## elemental tantalum in #229, random substitution of tantalum by niobium, 25.0 per 100 lattice sites, atoms at rest, averaged over directions
LDA + Kubo-Greenwood on PBEsol geometries results
remark: spin-orbit coupling, which is left out, would probably raise it
residual electrical resistivity: 2.3 μΩ cm
concentration-normalised residual resistivity of the defects: 0.092 μΩ cm per % of sites

## Rh in Fm-3m, randomly placed Mo atoms on Rh sites, 5.8 per 100 lattice sites, atoms at rest, averaged over directions
r2SCAN + Kubo-Greenwood on PBEsol geometries results
residual electrical resistivity: 12.2 μΩ cm
concentration-normalised residual resistivity of the defects: 2.1 μΩ cm per % of sites

## amorphous Mo30Si45C25, melt-quenched, atoms at rest
PBEsol + Kubo-Greenwood results
remark: the same calculation in r2SCAN missed its lab check on glasses; the true value may be far higher, owing to localization; glasses richer in Si come out far too low; some light atoms bonded to each other; a learned potential made the glass
ρ0: 288 μΩ cm

## titanium trialuminide in #139, anti-site disordering, D022 structure, long-range order parameter 0.75, where 1 is ordered and 0 random, begun with parallel moments, atoms at rest, averaged over directions, two spin channels in parallel
r2SCAN + Kubo-Greenwood on PBEsol geometries results
remark: not checked against measurements; spin mixing could raise it; this functional tends to overestimate metals' moments; relaxed without spin
residual electrical resistivity: 159 μΩ cm